DFT results

NbFe2In [Fm-3m], neutral In_Fe center, 32-atom supercell / PBEsol (remark: doubtful) / density of states within about 0.4 eV of the Fermi level 0.589 states/eV per atom / spin polarisation near the Fermi level 9.15 % / net spin moment of the cell 1.299 μB / largest spin moment on one atom 1.155 μB
Nb2Pt3 [Immm] / rev-vdW-DF2 / density of states within about 0.2 eV of the Fermi level 0.594 states/eV per atom
Cu2C2N2SeS [Pm] / HSE06 / hole mass (harmonic mean over directions) 0.606 m_e / energy of mixing from CuCNS and CuCNSe in the R3m structure 1.778 meV/atom
MoSSe [Pnnm] / r2SCAN+D3(BJ) / volume 19.2 Å³ per atom
Y2ZnAl [P4/mmm], neutral V_Y center, 32-atom supercell / PBEsol / density of states within about 0.4 eV of the Fermi level 0.723 states/eV per atom
CaY2HfP4 [P2/m], Sc_Hf center, 1 out of 4 / vdW-DF-cx (remark: doubtful: it includes the strain energy of another functional's geometry) / substitution energy 0.02 eV
Nb3Hg2 [I4/mmm] / HSE06 / density of states within about 0.4 eV of the Fermi level 0.419 states/eV per atom
Au3Sb2 [P-3m1] / PBEsol / lattice constant a 3.805 Å / lattice constant c 8.774 Å / density 12.59 g/cm³ / mean distance to the nearest neighbour 2.798 Å / shortest distance between two atoms 2.785 Å